formula; symmetry; system; functional; remark; result
zirconium; P6_3/mmc, No. 194; Ir substituting for Zr at the I2 intrinsic stacking fault on (0001); r2SCAN meta-GGA; -; "distance from Ir to its nearest atom (on the site nearest the fault plane) 2.7 Å; distance from Ir to its nearest atom (far from the fault) 2.878 Å; relaxation volume (far from the fault) -13.7 Å³"
excess Ir atom in non-crystalline Si3N4; -; defect charge -1, energetically preferred site of each cell, arithmetic mean over cells; r2SCAN meta-GGA; "this method missed its lab check; a learned potential made the glass; the guest binds to a flaw of the glass in some cells"; distance from Ir to its nearest atom 2.08 Å